Computed values

formula & case & theory & remark & result \\
\hline
a-In–Ga–Zn–O with cation ratio In:Ga:Zn = 4:1:1 & O atom (of a hydroxyl; neighbours In at 2.20 Å (which has 6 O), In at 2.21 Å (6 O), In at 2.38 Å (5 O); H at 0.967 Å; 0.97 Å from the defect) at interstitial H (charge +1; as a hydroxyl; nearest metals In at 2.6 Å, In at 2.7 Å, In at 2.7 Å, In at 3.0 Å and In at 3.1 Å) & r2SCAN & such values missed their lab check; a learned potential made the glass & ¹⁷O QCC (C_Q) -6.50 MHz; η_Q 0.55 \\
amorphous gallium zinc oxide with an atomic Ga:Zn ratio of 2:1 & O atom (bonded to 3 Ga; 3.30 Å from the defect) at an O vacancy (charge +2; the missing O was bonded to 2 Ga and 2 Zn; nearest metals Ga at 2.1 Å, Ga at 2.3 Å, Zn at 2.4 Å, Zn at 2.7 Å and Ga at 3.6 Å) & HSE06 on r2SCAN geometries & such values missed their lab check; a learned potential made the glass & ¹⁷O QCC (C_Q) 5.56 MHz \\
amorphous gallium zinc oxide with an atomic Ga:Zn ratio of 1:2 & O atom (bonded to 2 Ga and 1 Zn at 1.88 to 1.95 Å), pristine, quenched model 5 & r2SCAN & such values missed their lab check; a learned potential made the glass & ¹⁷O QCC (C_Q) 4.90 MHz; η_Q 0.36 \\
amorphous indium zinc oxide with an atomic In:Zn ratio of 2:1 & O atom (of a hydroxyl; neighbours In at 2.11 Å (which has 5 O), In at 2.28 Å (6 O); H at 0.994 Å; 0.99 Å from the defect) at interstitial H (charge +1; as a hydroxyl; nearest metals Zn at 2.5 Å, In at 2.6 Å, In at 2.6 Å, Zn at 2.7 Å and In at 2.8 Å) & HSE06 on r2SCAN geometries & such values missed their lab check; a learned potential made the glass; the sign means little, as η is near 1 & ¹⁷O QCC (C_Q) 4.57 MHz; η_Q 0.87 \\